First-principles data

In5GaP6 in C2, no. 5
functional: SevenNet-0 (machine-learned potential)
remark: without LO-TO splitting
highest optical phonon frequency at Γ: 337 1/cm

FeTa2O6 in C2/m, no. 12
functional: DFT (PBEsol)
lowest Γ-point phonon frequency excluding acoustic modes (imaginary reported as negative): -76.38 1/cm

Au2Zn2In in P4/mbm, neutral Au-on-In antisite, 30-atom cell
functional: optPBE-vdW
average DOS within approximately ±0.4 eV of the Fermi level: 0.292 states/eV per atom

Fe3CoPd4Mn4Ni4 in P2/m
functional: HSE06 hybrid DFT
remark: doubtful: it includes the strain energy of another functional's geometry
formation enthalpy: 0.0 eV/atom

(101)-oriented NiAuIn4 surface in P4/mmm, no. 123, film thickness 7.3 Å
functional: HSE12
average DOS within approximately ±0.2 eV of the Fermi level: 0.412 states/eV per atom

Cs4Rb4Te3Se in I4mm, no. 107
functional: SevenNet-0 (machine-learned potential)
average volume per atom: 54 Å3/atom

zinc-blende ScN in F-43m
functional: HLE17
strong-absorption onset (α = 10 μm⁻¹): 3.150 eV
reflectivity R(λ = 589 nm): 21.43 %
real refractive index (589 nm): 2.724
k (589 nm): 0.000
real refractive index (193 nm): 1.531
k (193 nm): 1.795
measured: ScN (Fm-3m): refractive index = 2.46

InAl4BAs6 in P3m1, no. 156, germanium-for-arsenic substitution (site 4 of 6), site fraction 1/24
functional: HSE06 hybrid DFT
calculated gap between the highest occupied and lowest unoccupied levels: 0.000 eV

BaPt2GeBi in P21/m, no. 11
functional: DFT (PBEsol)
B0: 94 GPa

Re3SnS4Te4 in R3m, no. 160, neutral sulfur vacancy (next to 2 Re), 24-atom cell, chemical potentials of the pure elements
functional: AM05
remark: doubtful: it includes the strain energy of another functional's geometry
formation energy E_f: 2.9 eV

Y3RhAl3Sn2 in P-62m, (10-10) surface, 12.4 Å film
functional: vdW-DF3-opt2
calculated band gap Eg: 0.0 eV

CoCu2Al4 in Cm, (010) surface, 4.1 Å film
functional: r2SCAN meta-GGA
magnetization M: 0.2 Bohr magnetons per atom

AgIn5S4Se4 in P-42m
functional: HISS
calculated widest band gap in the vicinity of the Fermi level: 1.566 eV
calculated gap between the highest occupied and lowest unoccupied levels: 1.566 eV

chalcopyrite CuGaS2 in I-42d
functional: r2SCAN meta-GGA
cell parameter a: 5.320 Å
c: 10.51 Å
measured: a = 5.36, c = 10.49 Å (chalcopyrite, 298 K)

(110)-oriented CoNi4Al5 surface in C2/m, no. 12, film thickness 7.6 Å
functional: r2SCAN meta-GGA
γ_surf: 2.1 J m-2

In2Ga5As6Sb in Imm2, no. 44, neutral arsenic vacancy (site 6 of 6), 28-atom supercell
functional: r2SCAN meta-GGA
average outward breathing displacement of the defect's nearest neighbours: -0.173 Å
largest displacement of a host atom: 0.964 Å